Crystal & System & Method & Remark & Shortest W(adsorbate)-Ta(surface) bond length [Å] & Shortest N(adsorbate)-Ta(surface) bond length [Å] & Largest-magnitude change in W-N bond length on adsorption (signed) [Å] & Largest-magnitude change in C-N bond length on adsorption (signed) [Å] & Largest-magnitude change in C-H bond length on adsorption (signed) [Å] \\
\hline
W(NtBu)2(NMe2)2 adsorbed on bare Ta(110) & coverage 0.81 per nm², intact & r2SCAN+rVV10 & at best metastable, as a reacted form is lower in r2SCAN+rVV10 & 2.69 & 2.00 & 0.286 & 0.051 & 0.013 \\